First-principles data

Calculations on Re3Ga (Pm-3n) with r²SCAN+SOC yield a near-Fermi-level density of states (DOS, window half-width ≈ 0.2 eV) of 0.668 states/eV per atom.